Computed values

When Gd5Lu3O12 (R-3) is calculated with DFT-r2SCAN, the shear modulus μ is 64 GPa and the Young modulus is 167 GPa.
When ThSiC2 (Pbca) is calculated with DFT-r2SCAN, the volume is 14 Å³ per atom.
We ran DFT-r2SCAN on LiMo2Al2B2 (Cmmm) and found that its volume is 12 Å³ per atom.
We ran DFT-HSE06 on Mg15CdO16 (Im-3m) and found that its ΔHf is -2.7 eV atom⁻¹.
We ran r2SCAN+rVV10 on MgZn2BeTe4 (I-42m) and found that its net magnetization is 0.0 Bohr magnetons per atom.
We ran r2SCAN+rVV10 on CoSbAs (P21/c) and found that its bulk modulus K is 129 GPa.
We ran DFT-r2SCAN on Sc2Mo3O12 (R-3c) and found that its volume is 19 Å³ per atom.
We ran DFT-r2SCAN on BaOs2B2 (Fddd) and found that its volume is 16 Å³ per atom.